DFT results

r2SCAN gives Sc2OsB2 (P4/mbm) a magnetic moment of 0.00 μB per atom.